Calculated properties

electron-attachment-induced OH loss from gas-phase WCl2(OH) giving WCl2⁻ was studied in r²SCAN-D4//ωB97X-D3(BJ) (remark: not checked against measurements; a ground state's spin is unsure), where its thermochemical threshold at 0 K equals 3.20 eV. Within B2GP-PLYP-D3(BJ)//ωB97X-D3(BJ), the gas-phase dissociative electron attachment e⁻ + AlCl2(OH) → AlCl2 + OH⁻ (remark: not checked against measurements) is found to have a thermochemical threshold at 0 K of 3.65 eV. the gas-phase reaction e + SnFI → SnF + I⁺ + 2e was studied in PBE0-D3(BJ)//ωB97X-D3(BJ) (remark: not checked against measurements), where its thermochemical threshold at 0 K equals 13.20 eV. Within B2GP-PLYP-D3(BJ)//ωB97X-D3(BJ), the gas-phase ion-pair formation e⁻ + CuCl(PMe3) → CuCl⁻ + PMe3⁺ + e⁻ (remark: not checked against measurements) is found to have a thermochemical threshold at 0 K of 8.81 eV. Within CCSD(T)//ωB97X-D3(BJ), the EI fragmentation pathway BaCl + e⁻ → Ba⁺ + Cl + 2e⁻ (gas phase) (remark: not checked against measurements) is found to have a thermochemical threshold at 0 K of 9.72 eV. electron-impact ion-pair formation from gas-phase InH2(NH3) producing InH2⁻ and NH3⁺ was studied in B2GP-PLYP-D3(BJ)//ωB97X-D3(BJ) (remark: not checked against measurements), where its thermochemical threshold at 0 K equals 9.31 eV. the gas-phase EI fragmentation ZnFI + e⁻ → [ZnI]⁺ + F + 2e⁻ was studied in ωB97M-V//ωB97X-D3(BJ) (remark: not checked against measurements), where its thermochemical threshold at 0 K equals 13.38 eV. the gas-phase dissociative electron attachment e⁻ + InMeI → InMe + I⁻ was studied in B2GP-PLYP-D3(BJ)//ωB97X-D3(BJ) (remark: not checked against measurements), where its thermochemical threshold at 0 K equals -1.22 eV. the gas-phase EI fragmentation SiF2I2 + e⁻ → [SiFI2]⁺ + F + 2e⁻ was studied in PBE0-D3(BJ)//ωB97X-D3(BJ) (remark: not checked against measurements), where its thermochemical threshold at 0 K equals 13.82 eV. Within r²SCAN-D4//ωB97X-D3(BJ), the gas-phase dissociative ionization e⁻ + MoF4(NH2) → MoF4⁺ + NH2 + 2 e⁻ (remark: not checked against measurements) is found to have a thermochemical threshold at 0 K of 12.33 eV. the gas-phase ion-pair formation e⁻ + SiH2ClI → SiH2Cl⁺ + I⁻ + e⁻ was studied in PBE0-D3(BJ)//ωB97X-D3(BJ) (remark: not checked against measurements), where its thermochemical threshold at 0 K equals 8.14 eV. Within CCSD(T)//ωB97X-D3(BJ), the gas-phase dissociative ionization e⁻ + TeCl(SMe) → TeCl⁺ + SMe + 2 e⁻ (remark: not checked against measurements) is found to have a thermochemical threshold at 0 K of 11.04 eV. Within ωB97M-V//ωB97X-D3(BJ), the gas-phase dissociative electron attachment e⁻ + Si(NHSiMe3) → Si⁻ + NHSiMe3 (remark: not checked against measurements) is found to have a thermochemical threshold at 0 K of 3.35 eV. Within ωB97M-V//ωB97X-D3(BJ), the ionizing electron–GaH(PH3) collision producing GaH + PH3⁺ + 2e in the gas phase (remark: not checked against measurements) is found to have a thermochemical threshold at 0 K of 10.03 eV. Within r²SCAN-D4//ωB97X-D3(BJ), the gas-phase ion-pair formation e⁻ + SiHMeCl2 → SiHMeCl⁺ + Cl⁻ + e⁻ (remark: not checked against measurements) is found to have a thermochemical threshold at 0 K of 8.52 eV. electron-impact dissociative attachment of SnF(OH)3 gas forming Sn(OH)3 and F⁻ was studied in B2GP-PLYP-D3(BJ)//ωB97X-D3(BJ) (remark: not checked against measurements), where its thermochemical threshold at 0 K equals 1.41 eV.